Q: What does SCAN+rVV10 give for W$_5$V$_3$ (space group P4/mmm)?
A: The atomic volume is 14.6 Å³/atom.

Task: estimate the r2SCAN result for W3Mo3Ru2 (space group P-4m2).
Answer: density ρ 14.11 g cm⁻³, average nearest-neighbor distance 2.780 Å, lattice parameter a 3.932 Å, lattice constant c 7.927 Å and average nearest-neighbor distance at the 12-coordinate Ru site 2.788 Å